DFT results

Compound & Case & Method & Remark & Out-of-plane electric field in the film (negative if it opposes the polarization) [MV/cm] \\
\hline
orthorhombic (Pca2_1) HfO$_{2}$(001) ferroelectric capacitor with Mo-terminated MoN(0001) electrodes at zero bias & sharp-interface monodomain model, 8 cation planes, MoN (NiAs prototype) strained to the film's in-plane cell, cubic fluorite reference for P & TASK on r2SCAN+rVV10 geometries & not checked against measurements; the electrode is strained by up to 5.7% & 2.8 \\
a shorted capacitor of polar (Pca21) ZrO2 (001) between O-ended RuO2(100) electrodes & 8 cation planes thick, rutile RuO2 strained to fit the film, abrupt single-domain model, polarization counted from cubic fluorite, polarity named as it started & RPBE on r2SCAN+rVV10 geometries & not checked against measurements; the film's middle turned into the tetragonal phase; an electrode reconstructed; sensitive to spin & 0.4 \\
orthorhombic (Pca2_1) ZrO$_{2}$(001) ferroelectric capacitor with N-terminated VN(111) electrodes at zero bias & single-domain slab with 8 cation planes, rock-salt-structured VN strained to match it, abrupt contacts, P = 0 for cubic fluorite & r2SCAN+rVV10 & not checked against measurements; the electrode is strained by up to 5.0%; an electrode reconstructed & 2.8 \\
shorted PbTiO$_{3}$ FeCAP (P4mm phase, (001) orientation) with RuO$_{2}$-terminated SrRuO$_{3}$(001) on both sides & film: 25 cation layers, termination: PbO, electrodes: SrRuO$_{3}$ (cubic perovskite) strained to the film, model: abrupt single-domain & LDA on r2SCAN+rVV10 geometries & not checked against measurements; carriers spilled into the film in r2SCAN+rVV10, so barriers and fields reflect a pinned band edge, not the interface & -2.4 \\